formula & symmetry & system & method & result \\
\hline
BaNiO2 & #63 & (100) in-plane biaxial strain of +2.4% & HSE06 & distance from nickel to the furthest atom in its first coordination sphere 1.883 Å; strain perpendicular to the (100) plane -1.095 % \\
RuNi5 & #38 & (010) in-plane biaxial strain of +1.2% & PBEsol & distance from nickel to the furthest atom in its first coordination sphere 2.581 Å; strain perpendicular to the (010) plane -0.980 % \\
FeCoPdNi & #10 & (001) in-plane biaxial strain of +0.5% & PBEsol & distance from nickel to the furthest atom in its first coordination sphere 2.624 Å; strain perpendicular to the (001) plane -0.292 % \\
MnFePt2Ni4 & Pmm2 & - & PBEsol & distance from nickel to the furthest atom in its first coordination sphere 2.664 Å \\
Sc2MnNi3 & Cmmm & +1.6% uniaxial strain along [001] & PBEsol & distance from nickel to the furthest atom in its first coordination sphere 3.239 Å; avg. transverse strain εT -0.694 % \\
Li2InNiF8 & #65 & P = 3 GPa & HSE06 & distance from nickel to the furthest atom in its first coordination sphere 1.922 Å; volumetric change -4.291 % \\
La4Ni3PtO10 & P-1 & -3% biaxial strain in the (001) plane & HSE06 & distance from nickel to the furthest atom in its first coordination sphere 2.099 Å; strain perpendicular to the (001) plane 3.379 % \\
CoPd2NiSi4 & #6 & (001) in-plane biaxial strain of -2% & r2SCAN & distance from nickel to the furthest atom in its first coordination sphere 2.781 Å; strain perpendicular to the (001) plane 1.526 % \\
CuNiO2 & #47 & uniaxially strained by -0.5% along [010] & r2SCAN & distance from nickel to the furthest atom in its first coordination sphere 1.880 Å; avg. transverse strain εT 0.114 % \\
Fe7Ni3 & #12 & uniaxially strained by +1% along [001] & PBEsol & distance from nickel to the furthest atom in its first coordination sphere 2.537 Å; avg. transverse strain εT -0.241 % \\
MnNi2 & P21/m & +1.5% uniaxial strain along [100] & PBEsol & distance from nickel to the furthest atom in its first coordination sphere 2.518 Å; avg. transverse strain εT -0.407 % \\
NiCu5 & Cmmm & at 10 GPa & r2SCAN & distance from nickel to the furthest atom in its first coordination sphere 2.475 Å; volumetric change -4.948 % \\
PdNi7Si8 & Cm & +1% biaxial strain in the (010) plane & r2SCAN & distance from nickel to the furthest atom in its first coordination sphere 2.740 Å; strain perpendicular to the (010) plane -1.507 % \\
Ir8Ni3 & #12 & uniaxially strained by +0.75% along [001] & r2SCAN & distance from nickel to the furthest atom in its first coordination sphere 2.711 Å; avg. transverse strain εT -0.249 % \\
nickel trialuminide & #47 & (010) in-plane biaxial strain of -1.6% & r2SCAN & distance from nickel to the furthest atom in its first coordination sphere 2.721 Å; strain perpendicular to the (010) plane 1.346 % \\
Pt2Mo-type VNi2 & - & (001) in-plane biaxial strain of +1.2% & r2SCAN & distance from nickel to the furthest atom in its first coordination sphere 2.533 Å; strain perpendicular to the (001) plane -0.828 % \\